DFT results

r²SCAN+rVV10 gives the Zn2SeTe(110) surface (No. 122) (14.5 Å thick film) an EA of 3.54 eV. DFT-r2SCAN predicts that a neutral Si-on-Ge antisite (site 7 of 7) in Ge7Si5 (Pm) (24-atom cell) has a mean outward NN displacement Δr around the defect of -0.030 Å and a maximum host-atom displacement of 0.034 Å. HSE03 gives a two-dimensional crystal of Co2AsTe2 (No. 194) (N = 2 layers) (remark: doubtful) a WF of 4.99 eV. DFT-PBEsol predicts that a neutral Sb vacancy (site 1 of 3) in Ga7P2As2Sb3 (Cm) (42-atom cell, from the pure elements) (remark: doubtful) has an E_f of 1.73 eV.